DFT results

| Formula | Space group | System | Functional | Remark | Result | experimental value |
|---|---|---|---|---|---|---|
| WMo3S8 | Pmm2 | neutral S-on-Mo antisite (site 3 of 3), 24-atom cell, from the pure elements | DFT-LDA | doubtful: it includes the strain energy of another functional's geometry | ΔE_f 5.67 eV | - |
| PtSTe (11-20) | P3m1 | thickness t = 7.7 Å | r²SCAN | doubtful: it includes the strain energy of another functional's geometry | γ_surf 0.95 J m-2 | - |
| ordered Mg0.5Zn0.5O (11-20) | R-3m | thickness t = 6.1 Å | HSE | - | ionization energy 5.91 eV | - |
| GeBiSbTe4 | R3m | free-standing 2D crystal, 1-layer-thick film | HSE | doubtful | ionization energy 4.67 eV | - |
| wurtzite aluminum arsenide (10-10) | P6_3mc | thickness t = 6.9 Å | GGA-PBEsol | - | conduction band minimum below the vacuum level 3.91 eV | AlAs (F-43m): electron affinity = 3.5 eV (300 K) |
| tetragonal hafnium oxide (100) | - | thickness t = 7.2 Å | HSE06@PBE | - | calculated bandgap energy 5.47 eV | bulk HfO2 (phase not stated): band gap = 5.6 eV |
| ordered In0.75Ga0.25As0.5Sb0.5 | Fmm2 | - | PET-MAD-S 1.6 (machine-learned potential) | - | Voigt–Reuss–Hill shear modulus 24.89 GPa; polycrystalline Young's modulus (Hill) 64.05 GPa; highest Gamma-point phonon wavenumber of the calculated cell 220.1 cm⁻¹; mixing enthalpy with respect to P-4m2 In2AsSb and P-4m2 Ga2AsSb 7.818 meV per atom; Poisson's ratio (Hill) 0.287; theoretical Vickers hardness (H_v, empirical model) 3.758 GPa | - |
| ordered MoS0.5Se0.5Te | P3m1 | neutral Se_Te (site 1 of 2), pure-element reservoirs, 24-atom supercell | PET-OMat-S+D3(BJ) (machine-learned potential) | - | ΔE_f -0.71 eV | - |
| NbGa2SbO8 | Cm | Sn_Ga (site 2 of 2), 1-in-8 replacement | r²SCAN | - | substitutional energy 2.09 eV | - |
| BiSb7Te12 | R3m | - | PET-OMat-S+D3(BJ) (machine-learned potential) | - | volume 32.2 Å3/atom | - |
| intermetallic CuAl3 | C2/m | Ga_Al (next to 8 Al and 4 Cu), doped with 3.33% gallium | GGA-PBEsol | - | electronic DOS in a window of about ±0.4 eV centered on the Fermi energy 0.349 states/eV per atom | - |
| ZrIn3CN3 | Pm-3m | - | GGA-PBEsol | - | unit cell dimension a 4.672 angstrom; crystallographic density D_x 7.976 g/cm³; mean nearest-neighbour distance 2.336 angstrom; average distance between In and its 6 nearest neighbours 2.336 angstrom; average distance between Zr and its 6 nearest neighbours 2.336 angstrom | - |